Calculated properties

- Ca on Ga's site with added H near the interface of Al2O3 on GaN(0001), depth 3.3 Å in the GaN, Ga-polar (0001) face against Al2O3, interface 1: HSE06 hybrid DFT (remark: one site in one model; its depth differs with its charge; not checked against measurements) energy gain on capture of a free H atom (positive if bound) without change of the charge state 0 3.97 eV, Eb vs. free H atom (EF = Ev + Eg/2 in GaN, > 0 if bound) 3.12 eV, binding energy with respect to free atomic hydrogen for a Fermi level at the GaN conduction-band edge (positive means favourable) 1.52 eV